Computed values

With HSE06 ΔSCF on r2SCAN+rVV10 geometries, we obtain for a Hf atom (in C7H12HfNO; bonded to O, N and 5 C, and to 2 O of the surface) of the adsorbed product of the step O-Hf(C5H5)(NMe2)2* + H2O → O-Hf(C5H5)(NMe2)(OH)* + HNMe2 (earlier: HfCp(NMe2)3 binds at O-H and loses NMe2 as HNMe2) on hydroxylated monoclinic HfO2(-111), with 2.3 terminal OH and 2.3 bridging OH per nm² (coverage 0.76 per nm²) (remark: its lab check passed, but had no case like this; its calibration, in a metal, may not carry over; the product may have lower forms; less sure for a transition metal in a compound) a Hf 4f7/2 BE (vs. E_vac of the adsorbate-free surface, one-point calibration to experiment) of 21.16 eV.

Calculations on a Hf atom (in Cl3HfOZn; bonded to O and 3 Cl) of the adsorbed product of the step Zn-O-H* + HfCl4 → Zn-O-HfCl3* + HCl (earlier: ZnMe2 binds at O-H and loses Me as CH4, then H2O replaces the grafted group's Me with OH, releasing CH4) on α-cristobalite SiO2 (101) with silanol number αOH = 4.9 nm⁻² (single silanols) (adsorbed at a surface density of 0.61 × 10¹⁴ per cm²) with PBEsol ΔSCF on r2SCAN+rVV10 geometries (remark: its lab check passed, but had no case like this; its calibration, in a metal, may not carry over; the product may have lower forms; less sure for a transition metal in a compound) yield a Hf 4f7/2 BE (vs. E_vac of the adsorbate-free surface, one-point calibration to experiment) of 22.44 eV.